DFT results

compound  symmetry  system  method  remark  result
Rh2NiZn3  P-3m1  -  PBEsol  -  mean atomic volume 13 Å3/atom
ScCu2Al3  P6/mmm  -  HSE06  -  E_form -0.4 eV atom⁻¹
Cs2InCrBr6  Fm-3m  -  HSE06  not the ground state  unit-cell edge length a 11.30 Å
Ga6AlAs4Sb3  Cm  Si incorporated on the Sb sublattice (site 3 of 3), 1 in 9  MACE-MPA-0 (machine-learned potential)  -  substitution energy 0.4 eV
HfSn4SSe9  -  ultrathin sheet  MGGAC  -  computed widest band gap in the vicinity of the Fermi level 1.129 eV; computed energy gap between occupied and unoccupied states 1.129 eV
PbSn3Te4  Cmmm  Sb incorporated on the Te sublattice (next to 2 Pb and 4 Sn), 1 in 16  MACE-MPA-0 (machine-learned potential)  -  substitution energy 0.8 eV
AlB2N2P  I-4m2  -  MACE-MPA-0 (machine-learned potential)  -  elastic stiffness coefficient c44 110.8 GPa; ν_VRH 0.257; Vickers hardness HV from an empirical formula 13.69 GPa
Hf2PdGe2 (100) surface  P4/mbm  6.5 Å film  optB88-vdW  doubtful: it includes the strain energy of another functional's geometry  surface energy per unit area 1.7 J/m2
Cs2Rb2OAt2 (100) surface  I4/mmm  11.3 Å film  HSE06  -  ionization potential (IP) 3.6 eV
Nb6Si3S3TeSe2  P31m  -  LDA  -  density of states N(E) averaged over approximately EF ± 0.4 eV 0.439 states/eV per atom
L12 PtNi3  -  Mg incorporated on the Pt sublattice, 1 in 8  PBEsol  -  unit-cell edge length a 3.600 Å; average of the 12 shortest interatomic distances from the doping site 2.555 Å; ΔV_atom/V_atom -0.053 %
MoPt3Cu2  P4/mmm  (110) surface, 11.7 Å film  r2SCAN+SOC  -  density of states N(E) averaged over approximately EF ± 0.2 eV 0.753 states/eV per atom